First-principles data

compound & case & functional & remark & result \\
\hline
bare Cu(100) & surface Cu atom (bonded to 8 Cu, and to Si of the adsorbate; level with the adsorbate-free surface's top heavy atom) beside reacted SiH2I2 (split into SiH2 (on Cu) and 2 × I (on Cu)), coverage 0.99 per nm² & r²SCAN ΔSCF on r²SCAN+rVV10 geometries & its lab check passed, but had no case like this; other products may be lower & E_B(Cu 2p3/2) (E_F = 0, calibrated to one experimental line) 932.84 eV; Cu 2p3/2 BE shift from the substrate signal 0.04 eV; Cu 2p3/2 BE shift from the substrate line (initial-state part only) 0.01 eV; final-state component of the Cu 2p3/2 CLS (referenced to the substrate line) 0.03 eV \\
pristine Cu2O(111) & surface Cu atom (bonded to O, and to N of the adsorbate; 0.5 Å below the adsorbate-free surface's top heavy atom) beside intact adsorbed pyridine, coverage 0.81 × 10¹⁴ cm⁻² & r²SCAN ΔSCF on r²SCAN+rVV10 geometries & its lab check passed, but had no case like this; another termination may be more stable; the surface is metastable, as it has a lower form; includes a rearrangement of the slab; its calibration, in a metal, may not carry over; less sure for a transition metal in a compound & Cu 2p3/2 binding energy (referenced to the vacuum level of the adsorbate-free surface, calibrated to one measured line) 937.92 eV \\